crystal & symmetry & system & method & classical ΔE_b for nonradiative electron capture at charge 0 [eV] \\
\hline
Ba2BiSbO6 & R-3 & Pb on Bi's site & r2SCAN with HSE06 band edges & 0.69 \\